With ωB97X-D3(BJ), we obtain for an intermediate formed when NbHCl4 undergoes gas-phase ligand exchange with BH3 to yield NbH2Cl3 and BH2Cl (spin singlet, original and newly formed bonds coexisting) a separation of the boron and chlorine atoms between which the reaction forms a bond of 1.88 Å and a Mayer bond order for the boron–chlorine bond established in the course of the reaction of 0.89. Calculations on Cr on Mo's site in MoP (P-6m2) with DFT (r2SCAN) (remark: not checked against measurements) yield a heat of solution of chromium (references: bulk Cr and bulk Mo) of 0.88 eV.